Computed values

| crystal | system | theory | result |
|---|---|---|---|
| the second intermediate in the aqueous cleavage of the Hf-O bond of Hf(OH)3-OY(OH)2(H2O) (a cluster model of doped or mixed HfO2) by HF2⁻ | 3 further explicit waters, etchant at 1 mol/L, a path on which the metal first binds the new group; at this point: with the bond whole and a new group other than water on the metal | B3LYP-D4/C-PCM | Hf–O distance to the leaving group 2.126 Å |
| activated complex in the gas-phase protolytic reaction between Hf(CH3O)(NH2)3 and NH3 that yields Hf(NH2)4 and CH3OH | singlet-state reaction | ωB97X-D3(BJ) | r_Hf–O (breaking bond) 2.27 Å; MBO of the breaking Hf–O bond 0.43; r_H–N (breaking bond) 1.40 Å; MBO of the breaking H–N bond 0.37; incipient Hf–N bond distance 2.23 Å; Mayer bond order of the incipient Hf···N bond 0.69 |
| product complex (PC) for Hf(CH3O)4 + CH3SH → Hf(CH3O)3(CH3S) + CH3OH (protolysis, gas phase) | multiplicity = 1 | ωB97X-D3(BJ) | interatomic distance R(Hf-O) for the bond cleaved during the reaction 2.32 Å; Mayer bond order of the Hf–O bond broken in the reaction 0.32; interatomic distance R(H-S) for the bond cleaved during the reaction 3.84 Å; Mayer bond order of the H–S bond broken in the reaction 0.00; Hf–S separation for the bond created by the reaction 2.49 Å; Hf-S MBO (bond formed on reaction) 0.98 |
| first transition state in the aqueous cleavage of the Hf-O bond of Hf(OSiH3)2(OH)-OSiH3 (a cluster model of a silicate of Hf) by H2O2 (keeping its O-O bond) | 3 further explicit waters, etchant at 1 mol/L, a path on which the metal first binds the new group; at this point: Hf-O forms and H transfer | B3LYP-D4/C-PCM | Hf–O distance to the leaving group 2.067 Å; magnitude of the unstable-mode frequency 958 cm^-1; Hf···O distance for the bond being formed 2.407 Å; angle θ between the incipient bond and the bond to the leaving group (LG) 79 ° |
| an intermediate of the gas-phase reaction Hf(CH3O)3Cp + SiH(OSiH3)3 → HfH(CH3O)2Cp + Si(OCH3)(OSiH3)3 | singlet, with both the old and the new bonds; second reactant: a molecular model of a hydride; surface modeled: silica | ωB97X-D3(BJ) | interatomic distance R(Hf-O) for the bond cleaved during the reaction 2.11 Å; Mayer bond order of the Hf–O bond broken in the reaction 0.54; interatomic distance R(Si-H) for the bond cleaved during the reaction 1.54 Å; Mayer bond order of the Si–H bond broken in the reaction 0.73; Hf–H separation for the bond created by the reaction 2.15 Å; Hf-H MBO (bond formed on reaction) 0.22 |
| TS2 for Hf–O bond cleavage in Hf(OH)3-OHf(OH)3 (HfO2 cluster model) by aqueous HF2⁻ | 6 further explicit waters, etchant at 1 mol/L, a path on which the metal first binds the new group; at this point: Hf-F forms | B3LYP-D4/C-PCM | Hf–O distance to the leaving group 2.126 Å; magnitude of the unstable-mode frequency 113 cm^-1; Hf···F distance for the bond being formed 2.867 Å; angle θ between the incipient bond and the bond to the leaving group (LG) 77 ° |